First-principles data

Sr4Al6MoO16 in I-4m2 by DFT-r2SCAN (remark: has imaginary modes) => most negative phonon frequency -43 cm⁻¹, ω_max 997 cm⁻¹, maximum longitudinal phonon frequency at the Gamma point 986 cm⁻¹
Ca4PdO6 in R-3c, free carriers (electrons) by r2SCAN + spin-orbit coupling => thermoelectric power at 300 K and a carrier density of 1e+18 cm⁻³ -701 μV K⁻¹, thermoelectric power at 300 K and a carrier density of 1e+19 cm⁻³ -503 μV K⁻¹, thermoelectric power at 300 K and a carrier density of 1e+20 cm⁻³ -308 μV K⁻¹, thermoelectric power at 300 K and a carrier density of 1e+21 cm⁻³ -136 μV K⁻¹
CuCoPtS4 in Imma, absolute temperature 600 K by DFT-r2SCAN => cutoff frequency for 50% of the phonon heat transport in 100 nm grains 72 cm⁻¹, cutoff frequency for 90% of the phonon heat transport in 100 nm grains 171 cm⁻¹
SrZrWO6 in P-31c, free holes by r2SCAN + spin-orbit coupling => thermoelectric power at 600 K and a carrier density of 1e+18 cm⁻³ 784 μV K⁻¹, thermoelectric power at 600 K and a carrier density of 1e+19 cm⁻³ 585 μV K⁻¹, thermoelectric power at 600 K and a carrier density of 1e+20 cm⁻³ 387 μV K⁻¹, thermoelectric power at 600 K and a carrier density of 1e+21 cm⁻³ 192 μV K⁻¹
WTeO6 in R-3, holes by HSE06 + spin-orbit coupling => thermoelectric power at 900 K and a carrier density of 1e+18 cm⁻³ 848 μV K⁻¹, thermoelectric power at 900 K and a carrier density of 1e+19 cm⁻³ 650 μV K⁻¹, thermoelectric power at 900 K and a carrier density of 1e+20 cm⁻³ 452 μV K⁻¹, thermoelectric power at 900 K and a carrier density of 1e+21 cm⁻³ 256 μV K⁻¹
Cd3ZnSe4 in P-43m, free carriers (electrons) by HSE06 + spin-orbit coupling => thermoelectric power at 300 K and a carrier density of 1e+18 cm⁻³ -224 μV K⁻¹, thermoelectric power at 300 K and a carrier density of 1e+19 cm⁻³ -77 μV K⁻¹
Ba2Nb6O15(TeO3)2 in C2/m, free holes by r2SCAN + spin-orbit coupling => peak τ-scaled power factor σS²/τ at 300 K 11 ×10¹⁰ W/(m K² s), peak τ-scaled power factor σS²/τ at 600 K 15 ×10¹⁰ W/(m K² s), peak τ-scaled power factor σS²/τ at 900 K 16 ×10¹⁰ W/(m K² s)
CaSn2Se3 in Immm by r2SCAN + spin-orbit coupling (remark: The undoped crystal's own electrons and holes change the coefficient by 10 μV/K or more up to 10¹⁹ per cm³ at 900 K, and the second set's often at heavier doping and lower temperature too. Those values hang on the gap, and on giving electrons and holes the same relaxation time. r2SCAN usually makes a gap too narrow. HSE06 gives these bands a gap of 0.72 eV) => ratio of electrical conductivity to relaxation time at 300 K without doping 3.7e-05 ×10¹⁸ per Ω m s, ratio of electrical conductivity to relaxation time at 600 K without doping 0.025 ×10¹⁸ per Ω m s, ratio of electrical conductivity to relaxation time at 900 K without doping 0.30 ×10¹⁸ per Ω m s
Ca2AsPO7 in Cm, electrons by HSE06 + spin-orbit coupling => peak τ-scaled power factor σS²/τ at 300 K 3.0 ×10¹⁰ W/(m K² s), peak τ-scaled power factor σS²/τ at 600 K 8.3 ×10¹⁰ W/(m K² s), peak τ-scaled power factor σS²/τ at 900 K 14 ×10¹⁰ W/(m K² s)
Cd2OTe in I-42d, free holes by r2SCAN + spin-orbit coupling (remark: The undoped crystal's own electrons and holes change the coefficient by 10 μV/K or more up to 10²⁰ per cm³ at 300 K, up to 10²⁰ at 600 K and up to 10²¹ at 900 K, and the second set's often at heavier doping and lower temperature too. Those values, of which some even have their sign reversed, hang on the gap, and on giving electrons and holes the same relaxation time. r2SCAN usually makes a gap too narrow. HSE06 gives these bands a gap of 0.41 eV) => thermoelectric power at 600 K and a carrier density of 1e+18 cm⁻³ -66 μV K⁻¹, thermoelectric power at 600 K and a carrier density of 1e+19 cm⁻³ -40 μV K⁻¹, thermoelectric power at 600 K and a carrier density of 1e+20 cm⁻³ 191 μV K⁻¹, thermoelectric power at 600 K and a carrier density of 1e+21 cm⁻³ 151 μV K⁻¹
potassium lutetium double phosphate in P2_1/m by DFT-r2SCAN => constant-volume specific heat capacity at 298 K 0.524 J/(g K)
CdZn3O4 in Pmn2_1 by DFT-r2SCAN => electronic contribution to the dielectric constant 4.99, ε_ionic 5.04, refraction index 2.23, refractive index anisotropy (Δn) 0.005, sub-bandgap reflectance 0.145, electronic polarizability volume 13.9 Å³ per formula unit
Ga4SnO7 in Pmn2_1 by DFT-r2SCAN => square of the largest thickness-shear coupling factor k 6.5 %, highest e_31,f under substrate clamping 0.17 C/m2, highest figure of merit for piezoelectric energy harvesting 0.4 GPa
In2O3 in Pbca, holes by r2SCAN + spin-orbit coupling (remark: The holes are so heavy that they may hop rather than move in bands, which the calculation assumes) => thermoelectric power at 600 K and a carrier density of 1e+18 cm⁻³ 887 μV K⁻¹, thermoelectric power at 600 K and a carrier density of 1e+19 cm⁻³ 689 μV K⁻¹, thermoelectric power at 600 K and a carrier density of 1e+20 cm⁻³ 490 μV K⁻¹, thermoelectric power at 600 K and a carrier density of 1e+21 cm⁻³ 292 μV K⁻¹
Ruddlesden-Popper Ba2SnO4 in I4/mmm, at 600 K by DFT-r2SCAN => cubic force at classical thermal amplitudes (% of harmonic) 23, percent 4-phonon contribution to τ⁻¹ of heat-carrying phonons 15, percent of lattice heat conduction due to interband phonon tunneling 11
Ca2Al2SiO7 in P21 by DFT-r2SCAN (remark: signs depend on the cell's orientation) => Pockels coefficient r43 0.42 pm/V, Pockels coefficient r52 -0.30 pm/V, Pockels coefficient r12 -0.22 pm/V, Pockels coefficient r32 -0.21 pm/V, Pockels coefficient r63 -0.20 pm/V, Pockels coefficient r41 -0.18 pm/V
AgCdAlTe3 in Cm, free carriers (electrons) by r2SCAN + spin-orbit coupling (remark: The undoped crystal's own electrons and holes change the coefficient by 10 μV/K or more up to 10¹⁸ per cm³ at 900 K, and the second set's often at heavier doping and lower temperature too. Those values hang on the gap, and on giving electrons and holes the same relaxation time. r2SCAN usually makes a gap too narrow. HSE06 gives these bands a gap of 1.22 eV) => thermoelectric power at 900 K and a carrier density of 1e+18 cm⁻³ -464 μV K⁻¹, thermoelectric power at 900 K and a carrier density of 1e+19 cm⁻³ -296 μV K⁻¹, thermoelectric power at 900 K and a carrier density of 1e+20 cm⁻³ -183 μV K⁻¹
Sr3Si2B6O16 in P-1, free carriers (electrons) by HSE06 + spin-orbit coupling => peak τ-scaled power factor σS²/τ at 300 K 3.0 ×10¹⁰ W/(m K² s), peak τ-scaled power factor σS²/τ at 600 K 8.2 ×10¹⁰ W/(m K² s), peak τ-scaled power factor σS²/τ at 900 K 14 ×10¹⁰ W/(m K² s)
praseodymium sesquioxide in Ia-3 by DFT-HSE06 => electronic contribution to the dielectric constant 3.74, refraction index 1.93, refractive index anisotropy (Δn) 0.000, sub-bandgap reflectance 0.101, electronic polarizability volume 10.2 Å³ per formula unit
ZnBeSe2 in P-4m2, at 600 K by DFT-r2SCAN => intragrain lattice thermal conductivity along a for a grain size of 100 nm 7.0 W/m·K, lattice thermal conductivity along the b axis within a single 100 nm grain 7.0 W/m·K, lattice thermal conductivity along the c axis within a single 100 nm grain 4.6 W/m·K
GeSbP in Pm by r2SCAN+rVV10 => ω_max 376 cm⁻¹, maximum longitudinal phonon frequency at the Gamma point 376 cm⁻¹, average phonon frequency ⟨ω⟩ 189 cm⁻¹, equivalent Debye temperature for the first phonon frequency moment 362 K, max. phononic bandgap width 67 cm⁻¹, zero-point energy 35.1 meV/atom
SrCa2Bi2 in P-3m1 by DFT-HSE06 => electronic contribution to the dielectric constant 8.05, refraction index 2.84, refractive index anisotropy (Δn) 0.141, sub-bandgap reflectance 0.229, electronic polarizability volume 31.5 Å³ per formula unit
zirconium diselenide in P6_3mc by r2SCAN + spin-orbit coupling (remark: The undoped crystal's own electrons and holes change the coefficient by 10 μV/K or more up to 10¹⁸ per cm³ at 600 K and up to 10¹⁹ at 900 K, and the second set's often at heavier doping and lower temperature too. Those values hang on the gap, and on giving electrons and holes the same relaxation time. r2SCAN usually makes a gap too narrow. HSE06 gives these bands a gap of 0.92 eV) => ratio of electrical conductivity to relaxation time at 600 K without doping 0.045 ×10¹⁸ per Ω m s, ratio of electrical conductivity to relaxation time at 900 K without doping 0.56 ×10¹⁸ per Ω m s
barium metaniobate in C222_1 by DFT-r2SCAN (remark: signs depend on the cell's orientation) => electronic contribution to the electro-optic coefficient r63 -0.14 pm/V, electronic contribution to the electro-optic coefficient r52 -0.16 pm/V, electronic contribution to the electro-optic coefficient r41 -0.15 pm/V
anorpiment (As2S3) in P-1, electrons by r2SCAN + spin-orbit coupling => thermoelectric power at 300 K and a carrier density of 1e+18 cm⁻³ -585 μV K⁻¹, thermoelectric power at 300 K and a carrier density of 1e+19 cm⁻³ -388 μV K⁻¹, thermoelectric power at 300 K and a carrier density of 1e+20 cm⁻³ -200 μV K⁻¹, thermoelectric power at 300 K and a carrier density of 1e+21 cm⁻³ -41 μV K⁻¹
NiAu2GeO4 in P2/m by r2SCAN+U => mean force-constant self-term for Ni 229 N/m, mean force-constant self-term for Au 176 N/m, mean force-constant self-term for Ge 368 N/m, mean force-constant self-term for O 236 N/m
holmium sesquiselenide in Fddd by r2SCAN+rVV10 => √⟨u²⟩ per Cartesian component for Ho at 0 K 0.035 Å, √⟨u²⟩ per Cartesian component for Se at 0 K 0.042 Å
Sr3BiP in Pnma by DFT-HSE06 => electronic contribution to the dielectric constant 7.78, refraction index 2.79, refractive index anisotropy (Δn) 0.071, sub-bandgap reflectance 0.223, electronic polarizability volume 30.5 Å³ per formula unit
diyttrium carbide electride, C 1s photoelectron line, reference: graphite, in space group 194 by DFT-r2SCAN => binding energy relative to the Fermi level 281.20 eV, core-level shift -3.20 eV, core-level binding energy shift due to initial-state effects -1.80 eV, final-state part of the XPS binding energy shift -1.40 eV
MgPtO3 in R3c by DFT-r2SCAN => √⟨u²⟩ per Cartesian component for Mg at 298 K 0.067 Å, √⟨u²⟩ per Cartesian component for Pt at 298 K 0.047 Å, √⟨u²⟩ per Cartesian component for O at 298 K 0.066 Å
In2HfO5 in Pnma by DFT-r2SCAN => √⟨u²⟩ per Cartesian component for In at 0 K 0.035 Å, √⟨u²⟩ per Cartesian component for Hf at 0 K 0.028 Å, √⟨u²⟩ per Cartesian component for O at 0 K 0.058 Å
Ba4InSbO8 in Cmmm, free carriers (electrons) by HSE06 + spin-orbit coupling => thermoelectric power at 600 K and a carrier density of 1e+18 cm⁻³ -463 μV K⁻¹, thermoelectric power at 600 K and a carrier density of 1e+19 cm⁻³ -269 μV K⁻¹, thermoelectric power at 600 K and a carrier density of 1e+20 cm⁻³ -104 μV K⁻¹